At the rev-vdW-DF2 level, the band of the C-H stretch of CH bonded to two C and Hf (5 modes per cell) at the reacting site before the step O-Hf(C5H5)(NMe2)(OH)* + H2O → O-Hf(C5H5)(OH)2* + HNMe2 (earlier: HfCp(NMe2)3 binds at O-H and loses NMe2 as HNMe2, then H2O replaces the grafted group's NMe2 with OH, releasing HNMe2) on α-cristobalite SiO2(101) surface with 4.9 single silanol groups per nm² (in-plane cell area of 1.6 nm²) (remark: such values missed their lab check in r2SCAN+rVV10) shows an intensity-weighted band center in the harmonic approximation of 3139 cm⁻¹.